| Compound | Case | Method | Remark | Result |
|---|---|---|---|---|
| the reaction SiHCl3* → SiHCl2* + Cl* on Si-terminated IrSi(011) (axes b < a < c) precovered with 5.1 F per nm² | 1.57 nm² cell | harmonic transition-state theory on RPBE//rev-vdW-DF2 | the saddle has no imaginary mode on a rigid slab; the saddle is mainly another motion than the bond's breaking; the reactant is unbound in this method, so this means little | log10 of the forward rate constant in s⁻¹ (200 °C) -5.9; log10 of the forward rate constant in s⁻¹ (300 °C) -2.9; log10 of the forward rate constant in s⁻¹ (400 °C) -0.8 |
| Mn adatom on Nb(110) | - | r2SCAN+rVV10 | - | distance to the nearest Nb atom (at its lowest site) 2.67 Å; height above the clean surface's outermost atom (at its lowest site) 2.03 Å; Bader charge (at its lowest site) -0.04 e; magnitude of its Hirshfeld spin moment (at its lowest site) 4.29 μB |
| NH₂/NH-bearing β-Si₃N₄(0001) (6.0 and 6.0 per nm² respectively) after 4.0 exchanges per nm² of NH₂ for Cl | one impact of a neutral 25 eV Ar atom, impinging normally, impact parameters 1.45 Å (Cl, 0.3 Å above the top) and 1.65 Å (H, 0.8 Å below the top), slab 0 K, at the peak-force instant for the projectile | RPBE on r2SCAN geometries | not checked against measurements; one trajectory, not a mean | potential energy (relative to the slab at rest and the projectile far away) 9.93 eV |
| V_O complex with 2 N replacing 2 neighboring O, near the a-Al₂O₃/a-In₃GaZn₂O₈ interface | 0.4 Å deep in a-In₃GaZn₂O₈, measured from interface 1 | r²SCAN | one site in one model; a metastable level in HSE06; the glass itself may hold the carrier; involves a charge at which two N have bonded as N2 or its anion; includes a wider rearrangement of the stack; a broken-symmetry spin state; the same calculation in HSE06 missed its lab check | transition level above valence band of amorphous In3GaZn2O8 (+3/+2) 0.40 eV |
| Ga diffusion along the coincidence interface of Ru(0001) with Ti-terminated TiN(111) | surface cell ratio 16:13, misorientation 13.9°, ε1 = 0.3% and ε2 = 0.3% in TiN | r²SCAN | this method missed its lab check; an idealized interface | activation energy including any defect formation (along [2-1-10]) 3.59 eV; activation energy including any defect formation (along [01-10]) 3.59 eV; activation energy in the easiest direction minus the bulk's -1.07 eV; activation energy in the easiest direction minus the bulk's, plus the segregation energy -1.60 eV |
| iridium deposition via Ir(CH₂CHCH₂)(CO)₃(g) + 9 H₂O(g) → Ir(s) + 6 CO₂(g) + 23/2 H₂(g) | - | ωB97M(2) with measured sublimation enthalpies | the same calculation in ωB97M-V missed its lab check | reaction enthalpy at 298 K 2.63 eV |
| Si0.5Ge0.5(100)-(2×1), with one F on each dimer atom | etch step (*Ge)(*Si)GeF2 + H(g) → (*Si)GeHF2 + *Ge• (H• breaking the Ge-Ge back bond; once the site has reacted with 1 F2), at a site with one Ge that starts bonded to F at 1.72, F at 1.78, Si at 2.40 and Ge at 2.43 Å, whose 2.43 Å bond breaks, 1.22 nm² cell | HSE06-D3(BJ)//r2SCAN+rVV10 with a ωB97M-V cluster correction | not checked against measurements; one random arrangement of the alloy | reaction energy (from the separated reactants to the product) -1.05 eV |
| amorphous Ga-Zn oxide (Ga:Zn = 1:5) | O atom (bonded to 4 Zn at 1.89 to 2.10 Å), defect-free, quenched sample 4 | r2SCAN with semicore states | such values missed their lab check; a learned potential made the glass | quadrupole coupling C_Q of ¹⁷O -2.84 MHz |
| amorphous In-Ga-Zn oxide (In:Ga:Zn = 1:2:1) | O atom (neighbours Ga at 1.88 Å (which has 3 O), Zn at 1.95 Å (5 O), Zn at 2.06 Å (4 O), In at 2.18 Å (6 O); 2.83 Å from the defect) at an O vacancy (charge +1; the missing O was bonded to 3 Ga; nearest metals Ga at 1.8 Å, Ga at 1.9 Å, Ga at 2.2 Å, Zn at 2.8 Å and Ga at 3.5 Å) | HSE06 on r2SCAN geometries | a learned potential made the glass; this form is never the stable one in HSE06 | net s spin on the atom (in its PAW sphere) 0.007 electrons; net p spin on the atom (in its PAW sphere) 0.049 electrons |
| bare monoclinic ZrO2(-111) | surface O atom (bonded to 2 Zr, and to O of the adsorbate; 0.1 Å above the adsorbate-free surface's top heavy atom) beside intact adsorbed O3, coverage 0.75 per nm² | r2SCAN ΔSCF on r2SCAN+rVV10 geometries | its lab check passed, but had no case like this; less sure, as electrons probably drifted into a level that the hole pulls down | core-level O 1s binding energy (from the vacuum level of the adsorbate-free surface, calibrated to one measured line) 537.26 eV; core-level O 1s binding-energy shift (relative to the substrate's own line) 2.11 eV; final-state (screening) part of the O 1s shift (relative to the substrate's own line) 0.29 eV |
| amorphous phase of In-Ga-Zn-O with 1:1:4 cation stoichiometry | Zn atom (bonded to 4 O; 3.92 Å from the defect) at interstitial H (charge -1; as H on metal; nearest metals Zn at 1.6 Å, Zn at 1.7 Å, In at 2.9 Å, In at 2.9 Å and Zn at 3.0 Å) | HSE06 on r2SCAN geometries | such values missed their lab check; a learned potential made the glass; usually not the lowest form at this charge | quadrupole coupling C_Q of ⁶⁷Zn -19.8 MHz |
| Sn on the Si site near the interface of Si₄O₅N₂ on Si(001) | z = 1.2 Å into a-Si₄O₅N₂ (z = 0 at interface 2), bonding neighbors: 1 N, 3 O | r²SCAN | one site in one model; one charge is only metastable; includes a wider rearrangement of the stack; the same calculation in HSE06 missed its lab check | transition level above valence band of Si (0/-1) 2.64 eV; transition level above valence band of Si (0/-2) 1.57 eV |